BaIr4B4 in #86
functional: DFT-r2SCAN
stiffness coefficient c16: 12.0 GPa

FeCo6Si3 in #11
functional: DFT-r2SCAN
stiffness coefficient c44: 92.0 GPa
stiffness coefficient c55: 90.0 GPa
stiffness coefficient c66: 117 GPa
stiffness coefficient c15: -32.2 GPa
stiffness coefficient c25: 39.0 GPa
stiffness coefficient c35: 3.2 GPa

BaMnP2O7 in #14
functional: r²SCAN+U
stiffness coefficient c46: 7.9 GPa

Y2NiSn in #11
functional: DFT-r2SCAN
stiffness coefficient c44: 47.2 GPa
stiffness coefficient c55: 35.4 GPa
stiffness coefficient c66: 53.2 GPa
stiffness coefficient c15: 6.1 GPa
stiffness coefficient c25: -5.7 GPa
stiffness coefficient c35: -3.3 GPa

Ca3Zn3Si in #12
functional: DFT-r2SCAN
stiffness coefficient c11: 73.8 GPa
stiffness coefficient c12: 34.4 GPa
stiffness coefficient c13: 24.2 GPa
stiffness coefficient c22: 77.8 GPa
stiffness coefficient c23: 30.8 GPa
stiffness coefficient c33: 82.6 GPa

KCu2VSe4 in Ama2
functional: DFT-r2SCAN
stiffness coefficient c44: 10.0 GPa
stiffness coefficient c55: 7.3 GPa
stiffness coefficient c66: 6.3 GPa

Y5HfP6 in C2/m
functional: DFT-r2SCAN
stiffness coefficient c11: 189 GPa
stiffness coefficient c12: 47.2 GPa
stiffness coefficient c13: 61.2 GPa
stiffness coefficient c22: 190 GPa
stiffness coefficient c23: 61.9 GPa
stiffness coefficient c33: 175 GPa

Mg2TiTa2N6 in C2/m
functional: DFT-r2SCAN
stiffness coefficient c11: 506 GPa
stiffness coefficient c12: 99.2 GPa
stiffness coefficient c13: 64.7 GPa
stiffness coefficient c22: 459 GPa
stiffness coefficient c23: 55.8 GPa
stiffness coefficient c33: 302 GPa

V6RhGe in #200
functional: DFT-r2SCAN
stiffness coefficient c11: 374 GPa
stiffness coefficient c12: 132 GPa
stiffness coefficient c44: 87.1 GPa

ScRu2P2 in #139
functional: DFT-r2SCAN
stiffness coefficient c11: 351 GPa
stiffness coefficient c12: 146 GPa
stiffness coefficient c13: 116 GPa
stiffness coefficient c33: 334 GPa
stiffness coefficient c44: 76.6 GPa
stiffness coefficient c66: 155 GPa

Co7B3 in #186
functional: DFT-r2SCAN
stiffness coefficient c11: 392 GPa
stiffness coefficient c12: 176 GPa
stiffness coefficient c13: 189 GPa
stiffness coefficient c33: 373 GPa
stiffness coefficient c44: 125 GPa

C4H12O14P2Zn in #2
functional: r²SCAN+rVV10
stiffness coefficient c24: 2.0 GPa
stiffness coefficient c25: -2.3 GPa
stiffness coefficient c26: 1.0 GPa
stiffness coefficient c34: -1.5 GPa
stiffness coefficient c35: -12.7 GPa
stiffness coefficient c36: -5.6 GPa

Pd3Bi2Se2 in C2/m
functional: DFT-r2SCAN
stiffness coefficient c44: 5.1 GPa
stiffness coefficient c55: 18.5 GPa
stiffness coefficient c66: 16.7 GPa
stiffness coefficient c15: -2.7 GPa
stiffness coefficient c25: 0.2 GPa
stiffness coefficient c35: -1.0 GPa

ZnInF4 in #1
functional: DFT-r2SCAN
stiffness coefficient c44: 23.5 GPa
stiffness coefficient c55: 35.2 GPa
stiffness coefficient c66: 45.0 GPa
stiffness coefficient c14: -0.3 GPa
stiffness coefficient c15: -10.1 GPa
stiffness coefficient c16: -5.4 GPa

Ca2Co2As2N in #12
functional: DFT-r2SCAN
stiffness coefficient c11: 165 GPa
stiffness coefficient c12: 41.7 GPa
stiffness coefficient c13: 34.0 GPa
stiffness coefficient c22: 147 GPa
stiffness coefficient c23: 54.2 GPa
stiffness coefficient c33: 104 GPa

YCo2Sb2 in I4/mmm
functional: DFT-r2SCAN
stiffness coefficient c11: 156 GPa
stiffness coefficient c12: 76.3 GPa
stiffness coefficient c13: 83.6 GPa
stiffness coefficient c33: 171 GPa
stiffness coefficient c44: 43.4 GPa
stiffness coefficient c66: 40.8 GPa

LaBiO3 in #15
functional: DFT-r2SCAN
stiffness coefficient c46: 9.7 GPa

RbTl5Br6 in C2/m
functional: r²SCAN+rVV10
stiffness coefficient c44: 15.5 GPa
stiffness coefficient c55: 15.5 GPa
stiffness coefficient c66: 8.8 GPa
stiffness coefficient c15: -9.5 GPa
stiffness coefficient c25: 9.5 GPa
stiffness coefficient c35: 0.0 GPa

Ca13Al14 in #12
functional: DFT-r2SCAN
stiffness coefficient c11: 78.9 GPa
stiffness coefficient c12: 30.2 GPa
stiffness coefficient c13: 20.7 GPa
stiffness coefficient c22: 69.3 GPa
stiffness coefficient c23: 26.3 GPa
stiffness coefficient c33: 84.0 GPa

Cu2Cr3TaS8 in R-3m
functional: DFT-r2SCAN
stiffness coefficient c11: 161 GPa
stiffness coefficient c12: 71.4 GPa
stiffness coefficient c13: 63.2 GPa
stiffness coefficient c33: 154 GPa
stiffness coefficient c44: 43.5 GPa
stiffness coefficient c14: 7.1 GPa

Mn5Cr(PO4)6 in P1
functional: r²SCAN+U
stiffness coefficient c44: 62.6 GPa
stiffness coefficient c55: 60.1 GPa
stiffness coefficient c66: 27.4 GPa
stiffness coefficient c14: 0.6 GPa
stiffness coefficient c15: -6.1 GPa
stiffness coefficient c16: -17.3 GPa

magnesium antimonide in #12
functional: r²SCAN+rVV10
stiffness coefficient c11: 57.7 GPa
stiffness coefficient c12: 27.6 GPa
stiffness coefficient c13: 23.8 GPa
stiffness coefficient c22: 90.5 GPa
stiffness coefficient c23: 30.3 GPa
stiffness coefficient c33: 75.8 GPa

K2ZnP4O12 in #9
functional: DFT-r2SCAN
stiffness coefficient c46: 2.3 GPa

Ca3In2Ga2 in #12
functional: DFT-r2SCAN
stiffness coefficient c11: 82.9 GPa
stiffness coefficient c12: 21.7 GPa
stiffness coefficient c13: 26.6 GPa
stiffness coefficient c22: 77.8 GPa
stiffness coefficient c23: 21.8 GPa
stiffness coefficient c33: 85.3 GPa

La2Rh3AgAs4 in #115
functional: DFT-r2SCAN
stiffness coefficient c11: 184 GPa
stiffness coefficient c12: 88.1 GPa
stiffness coefficient c13: 101 GPa
stiffness coefficient c33: 184 GPa
stiffness coefficient c44: 55.3 GPa
stiffness coefficient c66: 35.9 GPa

Nb2MoTe6 in #12
functional: r²SCAN+rVV10
stiffness coefficient c11: 50.1 GPa
stiffness coefficient c12: 15.0 GPa
stiffness coefficient c13: 37.1 GPa
stiffness coefficient c22: 115 GPa
stiffness coefficient c23: 23.5 GPa
stiffness coefficient c33: 68.5 GPa

Tl4SiS4 in #9
functional: r²SCAN+rVV10
stiffness coefficient c44: 12.5 GPa
stiffness coefficient c55: 9.1 GPa
stiffness coefficient c66: 7.3 GPa
stiffness coefficient c15: -0.1 GPa
stiffness coefficient c25: 4.2 GPa
stiffness coefficient c35: 2.6 GPa

Sc3Cu2In in #123
functional: DFT-r2SCAN
stiffness coefficient c11: 129 GPa
stiffness coefficient c12: 58.0 GPa
stiffness coefficient c13: 75.0 GPa
stiffness coefficient c33: 111 GPa
stiffness coefficient c44: 60.5 GPa
stiffness coefficient c66: 55.7 GPa

Sc8RhGa2 in #12
functional: DFT-r2SCAN
stiffness coefficient c46: 3.3 GPa

AgCr(SO4)2 in C2/m
functional: r²SCAN+U
stiffness coefficient c11: 104 GPa
stiffness coefficient c12: 48.5 GPa
stiffness coefficient c13: 27.9 GPa
stiffness coefficient c22: 192 GPa
stiffness coefficient c23: 49.9 GPa
stiffness coefficient c33: 71.6 GPa

ZrNi6Ga6 in #71
functional: DFT-r2SCAN
stiffness coefficient c11: 256 GPa
stiffness coefficient c12: 102 GPa
stiffness coefficient c13: 105 GPa
stiffness coefficient c22: 333 GPa
stiffness coefficient c23: 102 GPa
stiffness coefficient c33: 261 GPa

ZrTi4Rh in #12
functional: DFT-r2SCAN
stiffness coefficient c11: 216 GPa
stiffness coefficient c12: 89.3 GPa
stiffness coefficient c13: 80.7 GPa
stiffness coefficient c22: 194 GPa
stiffness coefficient c23: 101 GPa
stiffness coefficient c33: 194 GPa